- the reaction Ru(cymene)(chd)* → Ru(chd)* + cymene* on Ru(10-15) precovered with 5.9 NH per nm², 1.69 nm² cell, chd: 1,3-cyclohexadiene, cymene: p-cymene: rev-vdW-DF2 (remark: the barrier may be far too high, as the path may not begin at the reactant's lowest pose; the layer rearranges into a higher form than its reference, and a lower one may exist; the search may have missed a lower arrangement of the layer) breaking Ru-C bond distance at the TS 3.15 Å, TS imaginary mode frequency with a frozen slab (absolute value) 48 cm-1, q_Bader(ads) at the TS -0.65 e, ZPE correction to the forward barrier 0.00 eV
- alpha-quartz SiO2 in P3221, P on Si's site next to Sn on Si's site, charge 0, spin 1/2, about C1 symmetry, nucleus: P with 4 O at 1.49 to 1.55 Å, part of the defect, 3.19 Å from the atom with the most spin: r²SCAN on HSE06 geometries (remark: the isotropic part lacks core polarization) isotropic ³¹P hyperfine coupling constant 2.27 MHz, ³¹P dipolar HFC A_dip (A∥ = A_iso + 2A_dip) 3.29 MHz